Simulation summary

At the HSE06 hybrid DFT level, tetragonal ordered Mg$_{0.25}$Cd$_{0.75}$S [I$\bar{4}$2m, tetragonal] shows a calculated density of 4.109 g/cm^3, an average nearest-neighbor distance of 2.489 angstrom, a unit cell dimension a of 5.829 angstrom, a lattice constant c of 11.65 angstrom and a mean S–neighbor distance (4 nearest neighbors) of 2.524 angstrom.
According to DFT-LDA, monoclinic SbTe$_{2}$ [C2/m, monoclinic] has a formation enthalpy of -0.05 eV/atom.
At the HSE06 hybrid DFT level, rhombohedral InGa$_{3}$BSb$_{5}$ [R3m, rhombohedral] (remark: doubtful: it includes the strain energy of another functional's geometry) shows a formation enthalpy of 0.01 eV/atom.
At the r2SCAN meta-GGA level, Hg8S5Te3 [P3m1] shows an average volume per atom of 29.4 Å³/atom.
According to GGA-PBEsol, Cd2Ni3Si [R-3m] has an electronic density of states near the Fermi level (within about 0.2 eV) of 0.403 states/eV per atom, a G$_{Hill}$ of 70.27 GPa, a Hill-averaged Young's modulus of 183.5 GPa, a C$_{11}$ of 237.4 GPa, a C$_{12}$ of 103.9 GPa and a C$_{13}$ of 109.0 GPa.
At the PBEsol+D3(BJ) level, GaAl4P4As [R3m] (remark: doubtful: it includes the strain energy of another functional's geometry) shows a formation enthalpy of -0.44 eV/atom.
According to r2SCAN meta-GGA, monoclinic Hf$_{2}$GePtS$_{8}$ [C2/m, monoclinic] has a conduction-band effective mass of 0.40 mₑ.
According to DD-RSH-CAM, rhombohedral NaLi$_{2}$BiI$_{6}$ [R3, rhombohedral] has a calculated VBM–CBM gap of 4.17 eV.
At the GGA-PBEsol level, orthorhombic ordered Ba$_{0.5}$Ca$_{0.5}$ [Pmmn, orthorhombic] shows a formation enthalpy of 0.03 eV/atom.
According to GGA-PBEsol, delafossite CuInO2 [R-3m] (-0.75% uniaxial strain along [11-20]) has a strain energy per atom of 0.316 meV per atom and a uniaxial stress σ (positive in tension) of -0.992 GPa.
According to HSE06 hybrid DFT, RbYF4 [P4/mmm] has a calculated smallest valence-to-conduction band gap at the same k-point of 8.675 eV.
According to r2SCAN meta-GGA, tetragonal Cs$_{2}$SeI$_{4}$ [I4/mmm, tetragonal] (in the unit cell of Cs$_{2}$TeI$_{4}$) has a calculated VBM–CBM gap of 1.81 eV.
At the TM level, Pb2VO4 [I4/mmm] shows a formation enthalpy of -1.74 eV/atom.
At the MACE-MPA-0+D3(BJ) (machine-learned potential) level, orthorhombic BaMgN$_{12}$ [F222, orthorhombic] shows a largest normal-mode wavenumber at the simulation cell's Brillouin-zone center of 2197 cm-1.
At the rev-vdW-DF2 level, orthorhombic SiS2 [Ibam] (-2.25% uniaxial strain along [010], other dimensions held) shows a strain energy per atom of 0.886 meV per atom and a uniaxial stress σ (positive in tension) of -0.365 GPa.
According to GGA-PBEsol, monoclinic YScLu$_{4}$Ta$_{2}$O$_{14}$ [C2/m, monoclinic] has a formation enthalpy of -3.40 eV/atom.
According to GW (G0W0@HSE06), cubic SrCaAuSb [F$\bar{4}$3m, cubic] (+1.5% strain along [100], no Poisson relaxation) has a calculated smallest valence-to-conduction band gap at the same k-point of 0.724 eV.
According to r²SCAN+D3(BJ), monoclinic ordered MoSSe$_{0.5}$Te$_{0.5}$ [Cm, monoclinic] (+2% (100) biaxial strain) has a maximum distance from S to its first-shell neighbors of 2.437 angstrom and a strain component in the direction normal to (100) of -1.211 %.
According to DFT-LDA, NiAs-type CrSe [P63/mmc] (remark: not the ground state) has a formation enthalpy of -0.15 eV/atom.
At the GGA-PBEsol level, monoclinic Ru$_{2}$TiMoSi$_{4}$ [Pm, monoclinic] shows a frequency of the lowest Γ-point optical mode (negative values denote imaginary frequencies) of 124.5 cm-1.
According to optB88-vdW, rhombohedral Ga$_{2}$Al$_{2}$BSb$_{5}$ [R3m, rhombohedral] (remark: doubtful: it includes the strain energy of another functional's geometry) has a formation enthalpy of 0.00 eV/atom.
According to r2SCAN meta-GGA, tetragonal ordered CdGe$_{0.5}$Si$_{0.5}$P$_{2}$ [I$\bar{4}$, tetragonal] has a conduction-band effective mass of 0.26 mₑ.
At the PET-OMAD-S (machine-learned potential) level, tetragonal ordered AlAs$_{0.25}$Sb$_{0.75}$ [I$\bar{4}$2m, tetragonal] shows a compression modulus of 54 GPa.
According to r2SCAN meta-GGA, cubic BaSrRhNiO$_{6}$ [F$\bar{4}$3m, cubic] has a Hill-averaged Poisson ratio of 0.289, a longitudinal wave velocity of the polycrystalline aggregate of 6.181 km s⁻¹, a transverse acoustic velocity v$_{T}$ in polycrystalline form of 3.368 km s⁻¹ and a Θ$_{D}$ (elastic) of 483.9 K.